DFT results

DFT (PBEsol) predicts that the band of the O-H stretch of weakly hydrogen-bonded OH bonded to Si (one mode per cell) at the reacting site after the step O-H* + HfCl4 → O-HfCl3* + HCl on α-quartz SiO2(0001) surface with 9.7 geminal silanols/nm² (A_cell = 1.4 nm²) (remark: not checked against measurements; the product may have lower forms) has an infrared intensity (per cell, field normal to the surface) of 76 km/mol.